First-principles data

| Crystal | Symmetry | System | measured | Method | Net magnetic moment [μB/atom] |
|---|---|---|---|---|---|
| Ti2CrCN2 | P-3m1 | -1.5% biaxial strain in the (11-20) plane | - | DFT-PBEsol | 0.36 |
| Eu₂AgCuAs₂ | #187 | - | - | SCAN | 2.33 |
| Lu₂Mn₅Ga₉ | #139 | - | - | DFT-PBE | 0.42 |
| Ru2FeSn | Fm-3m | - | saturation moment per atom 0.825 μB (Heusler, 77 K, in a field of 7 kOe) | DFT-r2SCAN | 1.10 |
| Y2Ni2O5 | Pbam | - | - | DFT-r2SCAN | 0.00 |
| CoAuAg2 | Pmm2 | - | - | LAK | 0.47 |
| Mn₄AuNi₃O₁₂ | #204 | - | - | PBE+U | 0.85 |
| WMo₂VS₈ | #156 | +3% biaxial strain in the (0001) plane | - | DFT-PBE | 0.06 |
| MnPS₃ | #12 | +0.8% biaxial strain in the (001) plane | - | DFT-HSE06 | 0.00 |
| Na₂VSiO₅ | #129 | - | - | PBE+U | 0.11 |
| CoO | I-4m2 | +2.4% shear strain between [110] and [001] | - | PBEsol+U | 0.00 |
| Mn₂AuIn | #123 | - | - | DFT-PBE | 0.00 |
| rock-salt EuTe | - | - | - | DFT-PBE | 3.49 |
| CdMnSe₂ | #8 | +0.8% biaxial strain in the (010) plane | - | DFT (LDA) | 0.00 |
| Cr₂OTeBr₂ | #25 | - | - | rev-vdW-DF2 | 1.08 |
| NdZn₂Si₂ | #139 | - | - | DFT (LDA) | 0.71 |